Computed values

With rev-vdW-DF2, we obtain for the reaction Mo(N(CH3)2)4* + H* → Mo(N(CH3)2)3* + HN(CH3)2* on Mo/N-terminated β-Mo2N(001) (remark: a lower path, on which other bonds change too, may exist) a Mo-N distance in the transition state (breaking bond) of 3.78 Å, a N-H distance in the transition state (forming bond) of 1.45 Å, a magnitude of the transition state's imaginary frequency (rigid slab) of 1240 cm-1, a net Bader charge on the adsorbate in the transition state of -0.88 e and a zero-point correction to the forward barrier of -0.05 eV.